Calculated properties

Within HSE06 on r²SCAN+rVV10 geometries, an unsupported 4-cation-layer (111) slab cleaved from ferroelectric o-HfO2 (Pca21) (without surface passivation, polar axis along [001]) (remark: not checked against measurements; the k-mesh can miss a band edge) is found to have an ionisation energy of the positively polarised face of 6.09 eV, an ionisation energy I of the surface with negative bound charge of 7.96 eV, an E_vac − E_CBM at the positive polar face of 1.85 eV, a χ (P⁻ surface) of 3.72 eV and a computed energy band gap (counting any surface states) of 4.2 eV.